Simulation summary

With r²SCAN, we obtain for Ir4PtRh4 (space group I4/mmm, no. 139) a R(450 nm) of 76 %, a R(550 nm) of 79 %, a R(633 nm) of 80 % and a R(650 nm) of 80 %. With r²SCAN, we obtain for BiGa2In8 (space group C2/m, no. 12) a R(450 nm) of 85 %, a R(550 nm) of 85 %, a R(633 nm) of 85 % and a R(650 nm) of 85 %. With r²SCAN, we obtain for HfRhIn (space group Cmcm) a R(450 nm) of 46 %, a R(550 nm) of 52 %, a R(633 nm) of 55 % and a R(650 nm) of 55 %. With r²SCAN, we obtain for AgGa7La2 (space group P-4m2, no. 115) a R(450 nm) of 61 %, a R(550 nm) of 61 %, a R(633 nm) of 61 % and a R(650 nm) of 61 %.